Computed values

La2YGa (P4/mmm) (in the La2YSn lattice) was studied in r²SCAN, where its mean distance to the nearest neighbour equals 3.434 Å and its mean distance from the Ga site to its 12 nearest neighbours equals 3.518 Å.
Within GGA-PBEsol, Mg2AuGaSe4 (I-42m) (at 4 GPa) (remark: without LO-TO splitting) is found to have a highest zone-center phonon of 315 cm⁻¹.
LaH2Br (R-3m) (at 3 GPa) was studied in HSE06+D3 (remark: without LO-TO splitting), where its highest zone-center phonon equals 1176 cm⁻¹.
In5AlAs2Sb4 (P3m1) was studied in SG4, where its formation energy equals -0.04 eV per atom.